Computed values

V_O in amorphous Ga-Zn-O (Ga:Zn = 2:1 at. ratio), structure 3, 168 atoms per cell / DD-PBE0 + transition-state theory with r2SCAN prefactors (remark: a learned potential made the glass; not checked against measurements) / log10 of the defect's diffusivity in cm²/s (charge +2, at 100 °C): -25.9 / log10 of the defect's diffusivity in cm²/s (charge +2, at 200 °C): -20.5 / log10 of the defect's diffusivity in cm²/s (charge +2, at 300 °C): -17.0 / log10 of the defect's diffusivity in cm²/s (charge +2, at 400 °C): -14.5
a-In-Ga-O (In:Ga = 1:1) containing an H_i defect, structure 3, 180 atoms per cell / HISS + transition-state theory with r2SCAN prefactors (remark: a learned potential made the glass; the activation energy is too high, to judge by measurements; the highest saddle's energy is only estimated) / log10 of the defect's diffusivity in cm²/s (charge +1, at 100 °C): -19.5 / log10 of the defect's diffusivity in cm²/s (charge +1, at 200 °C): -15.5 / log10 of the defect's diffusivity in cm²/s (charge +1, at 300 °C): -12.9 / log10 of the defect's diffusivity in cm²/s (charge +1, at 400 °C): -11.1
V_O in amorphous In-Ga-O (In:Ga = 1:5 at. ratio), structure 6, 180 atoms per cell / HSE06 + transition-state theory with r2SCAN prefactors (remark: a learned potential made the glass; not checked against measurements; corrected for the glass's own relaxation) / log10 of the defect's diffusivity in cm²/s (at 100 °C, Fermi level at the conduction band minimum, with trapping at charge 0): -33.0 / log10 of the defect's diffusivity in cm²/s (at 200 °C, Fermi level at the conduction band minimum, with trapping at charge 0): -26.1 / log10 of the defect's diffusivity in cm²/s (at 300 °C, Fermi level at the conduction band minimum, with trapping at charge 0): -21.7 / log10 of the defect's diffusivity in cm²/s (at 400 °C, Fermi level at the conduction band minimum, with trapping at charge 0): -18.5
V_O in amorphous In-Ga-O (In:Ga = 1:2 at. ratio), structure 5, 180 atoms per cell / r2SCAN + transition-state theory (remark: a learned potential made the glass; not checked against measurements) / log10 of the defect's diffusivity in cm²/s (at 100 °C, Fermi level at the conduction band minimum, with trapping at charge 0): -14.3 / log10 of the defect's diffusivity in cm²/s (at 200 °C, Fermi level at the conduction band minimum, with trapping at charge 0): -11.9 / log10 of the defect's diffusivity in cm²/s (at 300 °C, Fermi level at the conduction band minimum, with trapping at charge 0): -10.3 / log10 of the defect's diffusivity in cm²/s (at 400 °C, Fermi level at the conduction band minimum, with trapping at charge 0): -9.2
missing oxygen atom in amorphous In-Ga-Zn oxide with In, Ga and Zn in the atomic ratio 3:1:1, structure 1, 168 atoms per cell / HSE06 (relaxed in HSE06) + transition-state theory with r2SCAN prefactors (remark: a learned potential made the glass; not checked against measurements) / log10 of the defect's diffusivity in cm²/s (charge +2, at 100 °C): -19.5 / log10 of the defect's diffusivity in cm²/s (charge +2, at 200 °C): -15.5 / log10 of the defect's diffusivity in cm²/s (charge +2, at 300 °C): -12.9 / log10 of the defect's diffusivity in cm²/s (charge +2, at 400 °C): -11.1
missing oxygen atom in amorphous In-Ga-Zn oxide with In, Ga and Zn in the atomic ratio 2:1:1, sample mean / DD-PBE0 + transition-state theory with r2SCAN prefactors (remark: a learned potential made the glass; not checked against measurements) / log10 of the defect's diffusivity in cm²/s (charge +2, at 100 °C): -19.0 / log10 of the defect's diffusivity in cm²/s (charge +2, at 200 °C): -15.3 / log10 of the defect's diffusivity in cm²/s (charge +2, at 300 °C): -12.9 / log10 of the defect's diffusivity in cm²/s (charge +2, at 400 °C): -11.2
missing oxygen atom in amorphous In-Ga-Zn oxide with In, Ga and Zn in the atomic ratio 1:4:1, structure 2, 174 atoms per cell / HSE06 (relaxed in HSE06) + transition-state theory with r2SCAN prefactors (remark: a learned potential made the glass; not checked against measurements) / log10 of the defect's diffusivity in cm²/s (charge +2, at 100 °C): -17.3 / log10 of the defect's diffusivity in cm²/s (charge +2, at 200 °C): -14.0 / log10 of the defect's diffusivity in cm²/s (charge +2, at 300 °C): -11.9 / log10 of the defect's diffusivity in cm²/s (charge +2, at 400 °C): -10.4
oxygen vacancy in amorphous InGaZnO4, structure 7, 168 atoms per cell / HSE06 (relaxed in HSE06) + transition-state theory with r2SCAN prefactors (remark: a learned potential made the glass; not checked against measurements; corrected for the glass's own relaxation) / log10 of the defect's diffusivity in cm²/s (charge +2, at 100 °C): -20.3 / log10 of the defect's diffusivity in cm²/s (charge +2, at 200 °C): -16.1 / log10 of the defect's diffusivity in cm²/s (charge +2, at 300 °C): -13.4 / log10 of the defect's diffusivity in cm²/s (charge +2, at 400 °C): -11.5
a-In-Zn-O (In:Zn = 1:3) containing an H_i defect, structure 5, 153 atoms per cell / HSE06 (relaxed in HSE06) + transition-state theory with r2SCAN prefactors (remark: a learned potential made the glass; the activation energy is too high, to judge by measurements; the highest saddle's energy is only estimated) / log10 of the defect's diffusivity in cm²/s (charge +1, at 100 °C): -19.5 / log10 of the defect's diffusivity in cm²/s (charge +1, at 200 °C): -15.7 / log10 of the defect's diffusivity in cm²/s (charge +1, at 300 °C): -13.3 / log10 of the defect's diffusivity in cm²/s (charge +1, at 400 °C): -11.5
interstitial H in amorphous In-Zn oxide (In:Zn = 2:1), 168-atom sample no. 2 / HISS + transition-state theory with r2SCAN prefactors (remark: a learned potential made the glass; the activation energy is too high, to judge by measurements) / log10 of the defect's diffusivity in cm²/s (charge +1, at 100 °C): -20.1 / log10 of the defect's diffusivity in cm²/s (charge +1, at 200 °C): -15.9 / log10 of the defect's diffusivity in cm²/s (charge +1, at 300 °C): -13.2 / log10 of the defect's diffusivity in cm²/s (charge +1, at 400 °C): -11.3
a-In-Ga-O (In:Ga = 3:1) containing an H_i defect, structure 7, 180 atoms per cell / HSE06 + transition-state theory with r2SCAN prefactors (remark: a learned potential made the glass; the activation energy is too high, to judge by measurements) / log10 of the defect's diffusivity in cm²/s (charge +1, at 100 °C): -17.0 / log10 of the defect's diffusivity in cm²/s (charge +1, at 200 °C): -13.6 / log10 of the defect's diffusivity in cm²/s (charge +1, at 300 °C): -11.4 / log10 of the defect's diffusivity in cm²/s (charge +1, at 400 °C): -9.9
interstitial H in amorphous In-Ga-Zn oxide (In:Ga:Zn = 2:1:2), 161-atom sample no. 3 / HISS + transition-state theory with r2SCAN prefactors (remark: a learned potential made the glass; the activation energy is too high, to judge by measurements) / log10 of the defect's diffusivity in cm²/s (charge +1, at 100 °C): -16.5 / log10 of the defect's diffusivity in cm²/s (charge +1, at 200 °C): -13.3 / log10 of the defect's diffusivity in cm²/s (charge +1, at 300 °C): -11.3 / log10 of the defect's diffusivity in cm²/s (charge +1, at 400 °C): -9.9
missing oxygen atom in amorphous In-Ga-Zn oxide with In, Ga and Zn in the atomic ratio 3:1:2, structure 2, 168 atoms per cell / DD-PBE0 + transition-state theory with r2SCAN prefactors (remark: a learned potential made the glass; not checked against measurements) / log10 of the defect's diffusivity in cm²/s (at 100 °C, Fermi level at the conduction band minimum, with trapping at charge 0): -21.3 / log10 of the defect's diffusivity in cm²/s (at 200 °C, Fermi level at the conduction band minimum, with trapping at charge 0): -17.2 / log10 of the defect's diffusivity in cm²/s (at 300 °C, Fermi level at the conduction band minimum, with trapping at charge 0): -14.6 / log10 of the defect's diffusivity in cm²/s (at 400 °C, Fermi level at the conduction band minimum, with trapping at charge 0): -12.7
missing oxygen atom in amorphous In-Ga-Zn oxide with In, Ga and Zn in the atomic ratio 2:3:1, structure 2, 174 atoms per cell / r2SCAN + transition-state theory (remark: a learned potential made the glass; not checked against measurements; corrected for the glass's own relaxation) / log10 of the defect's diffusivity in cm²/s (charge +2, at 100 °C): -25.7 / log10 of the defect's diffusivity in cm²/s (charge +2, at 200 °C): -20.6 / log10 of the defect's diffusivity in cm²/s (charge +2, at 300 °C): -17.3 / log10 of the defect's diffusivity in cm²/s (charge +2, at 400 °C): -15.0
an O vacancy in amorphous In2O3, 180-atom sample no. 1 / HSE06 (relaxed in HSE06) + transition-state theory with r2SCAN prefactors (remark: a learned potential made the glass; not checked against measurements; corrected for the glass's own relaxation; a lower path may be missing) / log10 of the defect's diffusivity in cm²/s (charge +2, at 100 °C): -13.4 / log10 of the defect's diffusivity in cm²/s (charge +2, at 200 °C): -10.9 / log10 of the defect's diffusivity in cm²/s (charge +2, at 300 °C): -9.4 / log10 of the defect's diffusivity in cm²/s (charge +2, at 400 °C): -8.3
a-In-Zn-O (In:Zn = 1:2) containing an H_i defect, structure 1, 156 atoms per cell / HSE06 + transition-state theory with r2SCAN prefactors (remark: a learned potential made the glass; the activation energy is too high, to judge by measurements) / log10 of the defect's diffusivity in cm²/s (charge +1, at 100 °C): -16.4 / log10 of the defect's diffusivity in cm²/s (charge +1, at 200 °C): -13.2 / log10 of the defect's diffusivity in cm²/s (charge +1, at 300 °C): -11.2 / log10 of the defect's diffusivity in cm²/s (charge +1, at 400 °C): -9.7